DFT results

formula & symmetry & theory & result \\
\hline
Rb$_{2}$LiAlF$_{6}$ & Fm$\bar{3}$m & r²SCAN & crystal density 4.02 g cm⁻³; E$_{coh}$ 4.64 eV/atom \\
RbP$_{2}$N$_{3}$Se & P2$_{1}$ & r2SCAN+rVV10 & crystal density 3.73 g cm⁻³; formation energy with respect to competing phases 28 meV/atom; E$_{coh}$ 4.30 eV/atom \\